{"compound": "AuGaSc", "space_group": "P-6m2", "system": "Cd-on-Ga substitution (CdGa), 1-in-12 replacement", "method": "DFT (PBEsol)", "remark": "doubtful", "substitutional energy [eV]": 1.00}
{"compound": "C2HfZr3", "space_group": "P-3m1", "system": "Ta-on-Hf substitution (TaHf), 16.7% Ta substitution", "method": "MS-B86bl", "near-Fermi-level density of states (DOS, window half-width ≈ 0.4 eV) [states/eV per atom]": 0.762}
{"compound": "GaIn3Se3Te", "space_group": "Pmn21", "method": "DD-r2SCANH", "calculated width of the largest electronic gap close to EF [eV]": 1.479, "calculated ε(lowest unoccupied) − ε(highest occupied) [eV]": 1.479}
{"compound": "Cd3Hg2SeTe4", "space_group": "R3m", "system": "(11-20) face, 6.8 Å thick", "method": "DFT (PBEsol)", "E_vac − E_VBM [eV]": 5.15}
{"compound": "Co2NiSi3", "system": "(11-20) surface slab, approx. thickness: 8 Å, orientation: {110} (parent cubic basis), substitution: Mn for outermost Co", "method": "DFT-LDA", "near-Fermi-level density of states (DOS, window half-width ≈ 0.2 eV) [states/eV per atom]": 0.644}
{"compound": "ScZr2Ni2", "space_group": "P4/mbm", "method": "r2SCAN meta-GGA", "formation energy from the elements [eV per atom]": -0.35}
{"compound": "Sr3LaMgIn3", "space_group": "R3m", "method": "r2SCAN meta-GGA", "volume [A^3/atom]": 33.1}
{"compound": "CoCu2Ni3", "space_group": "P3m1", "system": "(11-20) face, 6.2 Å thick", "method": "HISS", "near-Fermi-level density of states (DOS, window half-width ≈ 0.2 eV) [states/eV per atom]": 0.218, "spin polarization P close to the Fermi level [%]": -5.34, "largest local magnetic moment (spin contribution) [μB]": 2.353}
{"compound": "Rh6Ti5V", "space_group": "Immm", "system": "(010) face, 10.3 Å thick", "method": "r2SCAN meta-GGA", "total magnetic moment per atom [μB/atom]": 0.30}
{"compound": "Hf4NO", "space_group": "P21/c", "system": "(110) surface, 9.3 Å film", "method": "mBEEF", "remark": "doubtful: it includes the strain energy of another functional's geometry", "surface energy σ [J/m²]": 2.15}
{"compound": "CoGa2", "space_group": "Fm-3m", "method": "r2SCAN meta-GGA", "near-Fermi-level density of states (DOS, window half-width ≈ 0.4 eV) [states/eV per atom]": 0.601}
{"compound": "monoclinic InVO4", "space_group": "C2/m", "system": "Hf substituting for In (site 2 of 2), 1 in 4", "method": "DFT (PBEsol)", "net spin magnetisation per cell [μB]": 1, "largest local magnetic moment (spin contribution) [μB]": 0.242}
{"compound": "PtSi2Ti", "space_group": "Pmn21", "system": "(100) face, 10.0 Å thick", "method": "r2SCAN meta-GGA", "WF [eV]": 4.37}
{"compound": "SSe5Sn5", "space_group": "C2/m", "system": "(100) face, 12.2 Å thick", "method": "r2SCAN meta-GGA", "surface energy σ [J/m²]": 0.45}
{"compound": "Sb2SnTe4", "space_group": "R-3m", "system": "Cr-on-Sb substitution (CrSb), 1-in-8 replacement", "method": "HSE06 hybrid DFT", "remark": "doubtful: it includes the strain energy of another functional's geometry", "substitutional energy [eV]": -0.65}
{"compound": "CoFe", "space_group": "P-3m1", "system": "Au-on-Co substitution (AuCo) (site 2 of 3), 1-in-18 replacement", "method": "WC", "near-Fermi-level density of states (DOS, window half-width ≈ 0.4 eV) [states/eV per atom]": 0.902, "spin polarization P close to the Fermi level [%]": -59.37, "net spin magnetisation per cell [μB]": 76.5, "largest local magnetic moment (spin contribution) [μB]": 2.651}
{"compound": "LaRuIrB2", "space_group": "I-4m2", "system": "(100) surface, 5.9 Å film", "method": "SG4", "WF [eV]": 4.15}
{"compound": "Ag2FeKO8V2", "space_group": "P-3", "system": "neutral antisite K on the Ag sublattice (K_Ag), 42-atom simulation cell", "method": "BEEF-vdW", "remark": "not the ground state", "net spin magnetisation per cell [μB]": 15, "largest local magnetic moment (spin contribution) [μB]": 3.950}
{"compound": "A15 Nb3Pt", "system": "Cr-on-Nb substitution (CrNb), 1-in-24 replacement", "method": "r2SCAN+rVV10", "near-Fermi-level density of states (DOS, window half-width ≈ 0.4 eV) [states/eV per atom]": 0.979, "spin polarization P close to the Fermi level [%]": 3.53, "net spin magnetisation per cell [μB]": 3.204, "largest local magnetic moment (spin contribution) [μB]": 2.857}
{"compound": "Ag5PZn", "space_group": "P4/mmm", "method": "r2SCAN meta-GGA", "near-Fermi-level density of states (DOS, window half-width ≈ 0.4 eV) [states/eV per atom]": 0.305}
{"compound": "In6Ti5", "space_group": "Immm", "method": "PET-OMat-S (machine-learned potential)", "G_VRH [GPa]": 32.85, "polycrystalline Young's modulus (Hill) [GPa]": 87.08, "Poisson's ratio (Hill)": 0.326, "longitudinal wave speed cL in a polycrystal [km s⁻¹]": 4.285, "transverse acoustic velocity vT in polycrystalline form [km s⁻¹]": 2.179, "Debye temperature from elastic constants [K]": 266.7}
{"compound": "RbWCl6", "space_group": "R-3m", "system": "(11-20) surface, 4.7 Å film", "method": "r2SCAN+SOC", "near-Fermi-level density of states (DOS, window half-width ≈ 0.2 eV) [states/eV per atom]": 1.246}
{"compound": "O4Pb3", "space_group": "Pbam", "method": "SevenNet-0 (machine-learned potential)", "formation energy from the elements [eV per atom]": -1.05, "measured": "O4Pb3 (tetragonal, P42/mbc): formation enthalpy = -734.7 kJ/mol (298 K)"}
{"compound": "MgY3Ir2RhZn2", "space_group": "Amm2", "system": "neutral Zn-on-Rh antisite, 36-atom cell", "method": "r2SCAN+SOC", "near-Fermi-level density of states (DOS, window half-width ≈ 0.4 eV) [states/eV per atom]": 0.519}